Simulation summary

## Ga$_{3}$SbN$_{3}$As (P3m1, #156)
r2SCAN meta-GGA results
remark: without LO-TO splitting
top zone-centre optical mode: 713 cm-1